First-principles data

Calculations on RbCrF6 in #148 with rMS-RPBEl (remark: doubtful: it includes the strain energy of another functional's geometry) yield a formation energy per atom of -2.28 eV atom⁻¹.